DFT results

According to rigid-ion Morse (force field), akimotoite (MgSiO3) (R-3) has a relative total energy (P21/c phase taken as zero) of 165.1 meV/atom.

According to DFT-PBE, Y2Zr3Al3 (Amm2) (+2% biaxial strain in (010), no Poisson relaxation) has a ⟨d_NN⟩ of 3.008 angstrom, a minimum first-shell coordination distance d_min of Al of 2.919 angstrom and a maximum first-shell Al–neighbour separation r_max of 3.456 angstrom.

According to DFT-PBEsol, K2CuSb (Cmcm) (under biaxial strain of +2% in the (001) plane) has an electron effective mass m* of 0.39 mₑ.

At the DFT (LDA) level, SrTaNb2O6 (Amm2) shows an electronic density of states near the Fermi level (within about 0.2 eV) of 0.315 states/eV per atom.

At the MACE-MPA-0 (machine-learned potential) level, ordered In0.6Al0.4P (R3m) (+1.6% uniaxial deformation along [0001]) shows a volume per atom of 24 Å³/atom.

At the DFT-r2SCAN level, ordered Hf0.5Ti0.5MoO4 (P2/m) shows a volume per atom of 11 Å³/atom.

According to PW91, ordered Sn0.25Ge0.75Se0.75Te0.25 (Pm) has a harmonic mean of the directional hole effective masses of 0.354 mₑ.

According to DFT-PBEsol, rutile GeO2 (-2.4% uniaxial deformation along [001]) has a strain energy of 7.624 meV/atom and a tension-positive uniaxial stress of -10.82 GPa.